V2GaC (P63/mmc), +3.6% uniaxial strain along [11-20], other dimensions held; DFT-PBEsol; density of states within about 0.2 eV of the Fermi level: 0.578 states/eV per atom; energy relative to the unstrained cell: 15.70 meV/atom; uniaxial stress, positive in tension: 11.66 GPa
1T-TiSe2; vdW-DF3-opt2; density of states within about 0.2 eV of the Fermi level: 0.314 states/eV per atom; mean Fermi velocity: 3.618 10⁵ m/s
Ag1 Cu1 Pt1 (P4/nmm); DFT (LDA); density of states within about 0.2 eV of the Fermi level: 0.382 states/eV per atom
LaNi2P2 (I4/mmm); MS0; density of states within about 0.2 eV of the Fermi level: 0.362 states/eV per atom
Al3 Au2 Sr1 (P6/mmm); r²SCAN+rVV10; density of states within about 0.2 eV of the Fermi level: 0.318 states/eV per atom
As1 Zr2 (I4/mmm); DFT-PBEsol; density of states within about 0.2 eV of the Fermi level: 0.599 states/eV per atom; shear modulus (Hill average): 54.12 GPa; Young's modulus (Hill average): 143.2 GPa; elastic constant C11: 181.2 GPa; elastic constant C12: 135.4 GPa; elastic constant C13: 80.73 GPa
Ge1 Hf2 (I4/mcm), +1% uniaxial strain along [110], other dimensions held; DFT-PBEsol; density of states within about 0.2 eV of the Fermi level: 0.383 states/eV per atom; energy relative to the unstrained cell: 1.511 meV/atom; uniaxial stress, positive in tension: 2.504 GPa
Ge3 Lu1 Pt1 (I4mm); r²SCAN-L; density of states within about 0.2 eV of the Fermi level: 0.295 states/eV per atom
F5 Hg1 Rb2 (P4/mmm); AM05; density of states within about 0.2 eV of the Fermi level: 0.692 states/eV per atom
CoCu7 (Fm-3m); DFT-HSE06 (remark: not the ground state); density of states within about 0.2 eV of the Fermi level: 0.244 states/eV per atom; spin polarisation near the Fermi level: 1.39 %; largest spin moment on one atom: 2.050 μB
Sn2 Y1 Zn1 (I4/mmm); MS-PBEl; density of states within about 0.2 eV of the Fermi level: 0.381 states/eV per atom; mean Fermi velocity: 8.591 10⁵ m/s
Au5 Cr2 Pt1 (I4/mmm); DFT-PBEsol; density of states within about 0.2 eV of the Fermi level: 0.540 states/eV per atom; spin polarisation near the Fermi level: 61.43 %; shear modulus (Hill average): 44.12 GPa; Young's modulus (Hill average): 122.0 GPa; elastic constant C11: 219.6 GPa; elastic constant C12: 139.8 GPa
Ni1 Y2 Zn1 (P4/mmm), on the lattice of Y2AuZn; DFT-r2SCAN; density of states within about 0.2 eV of the Fermi level: 0.644 states/eV per atom; mean Fermi velocity: 4.740 10⁵ m/s
Al1 Pt1 Ti6 (Pm-3); DFT-HSE06; density of states within about 0.2 eV of the Fermi level: 0.712 states/eV per atom; shear modulus (Hill average): 57.42 GPa; Young's modulus (Hill average): 152.5 GPa; elastic constant C11: 241.6 GPa; elastic constant C12: 100.5 GPa; elastic constant C44: 50.02 GPa
N1 Sc1 Zr1 (P-6m2), +1.5% biaxial strain in the (11-20) plane; HSEsol; density of states within about 0.2 eV of the Fermi level: 0.226 states/eV per atom; energy relative to the unstrained cell: 6.117 meV/atom; mean in-plane stress, positive in tension: 4.199 GPa
PtPdTe4 (P-3m1); rSCAN (remark: doubtful: the average over energy may be far from the value at the Fermi level itself, and can even change the other way); density of states within about 0.2 eV of the Fermi level: 0.430 states/eV per atom
Y2AsTe (R-3m); optB88-vdW; density of states within about 0.2 eV of the Fermi level: 0.396 states/eV per atom; mean Fermi velocity: 5.862 10⁵ m/s
ordered WSi0.5Ge0.5 (Pmmm); BEEF-vdW; density of states within about 0.2 eV of the Fermi level: 0.692 states/eV per atom; mean Fermi velocity: 6.310 10⁵ m/s; Drude plasma energy (mean over directions): 7.919 eV; resistivity times mean free path, ρλ (mean over directions): 6.001 10⁻¹⁶ Ω m²
Ca2 Cr1 N2 (C2/m); r²SCAN+rVV10; density of states within about 0.2 eV of the Fermi level: 0.279 states/eV per atom
Ge1 Sc2 Se1 (R-3m), +3.38% shear strain between [0001] and [1-100]; WC; density of states within about 0.2 eV of the Fermi level: 0.221 states/eV per atom; mean Fermi velocity: 5.168 10⁵ m/s
Mn1 Mo1 Ta8 (P-1), at 2.5 GPa; DFT-r2SCAN; density of states within about 0.2 eV of the Fermi level: 0.870 states/eV per atom
As1 Ga3 N1 P1 (P3m1), at 15 GPa; DFT-PBEsol; density of states within about 0.2 eV of the Fermi level: 0.082 states/eV per atom; Drude plasma energy (mean over directions): 1.797 eV; Drude plasma energy (in the basal plane): 1.977 eV; resistivity times mean free path, ρλ (mean over directions): 79.23 10⁻¹⁶ Ω m²; resistivity times mean free path, ρλ (in the basal plane): 66.59 10⁻¹⁶ Ω m²
Cu1 Ir2 Nb1 (P4/mmm); DFT (LDA); density of states within about 0.2 eV of the Fermi level: 0.246 states/eV per atom; mean Fermi velocity: 5.085 10⁵ m/s
Cd1 Hf1 Ru2 (P4/mmm); rSCAN; density of states within about 0.2 eV of the Fermi level: 0.741 states/eV per atom; mean Fermi velocity: 3.831 10⁵ m/s; spin polarisation near the Fermi level: -30.69 %; largest spin moment on one atom: 0.434 μB
ordered PbGe0.5Sn0.5 (P-4m2); r²SCAN+rVV10; density of states within about 0.2 eV of the Fermi level: 0.168 states/eV per atom; mean Fermi velocity: 6.731 10⁵ m/s
Ti2HfC (P63/mmc), on the lattice of Ti2AlC; r²SCAN+SOC; density of states within about 0.2 eV of the Fermi level: 0.559 states/eV per atom
Ge1 V6 W1 (Pm-3); DFT-PBEsol; density of states within about 0.2 eV of the Fermi level: 0.832 states/eV per atom; shear modulus (Hill average): 83.33 GPa; Young's modulus (Hill average): 220.5 GPa; elastic constant C11: 318.1 GPa; elastic constant C12: 152.2 GPa; elastic constant C44: 83.57 GPa
Bi1 In1 O2 (R-3m); optB86b-vdW; density of states within about 0.2 eV of the Fermi level: 0.147 states/eV per atom
NaCl-type InP, +1% biaxial strain in the (110) plane, other dimensions held; DFT-HSE06; density of states within about 0.2 eV of the Fermi level: 0.454 states/eV per atom; mean Fermi velocity: 7.614 10⁵ m/s; energy relative to the unstrained cell: 2.372 meV/atom; mean in-plane stress, positive in tension: 1.866 GPa
Cd1 Hg4 S3 Se2 (I4mm); DFT-PBEsol; density of states within about 0.2 eV of the Fermi level: 0.411 states/eV per atom
In3Al2NSb4 (Imm2); DFT-PBEsol; density of states within about 0.2 eV of the Fermi level: 0.090 states/eV per atom
ordered Zr0.5Hf0.5N (P-6m2), on the lattice of ZrMoN2; DFT-r2SCAN; density of states within about 0.2 eV of the Fermi level: 0.298 states/eV per atom; mean Fermi velocity: 5.167 10⁵ m/s